Calculated properties

When Ti on W's site beside O on Se's site in free-standing monolayer 2H-WSe2 is calculated with HSE06 (remark: such sites, shapes and spins missed their lab check), the nearest-neighbor O–Ti distance in charge state 0 is 1.97 Å, the atomic charge of O by Bader partitioning, total charge 0 is -1.20 e, the total spin magnetisation (q = -1) is 1 μ_B, the nearest-neighbor Ti–O distance in charge state -1 is 1.97 Å, the atomic charge of Ti by Bader partitioning, total charge -1 is 1.69 e and the nearest-neighbor O–Ti distance in charge state -1 is 1.97 Å.